{"formula": "Ga3AlNi4Ca2", "sg": "No. 21", "xc": "r²SCAN-L", "remark": "doubtful: it includes the strain energy of another functional's geometry", "energy of mixing from CaNi2Ga2 and CaNi2Al2 in the I4/mmm structure [meV/atom]": 1.523}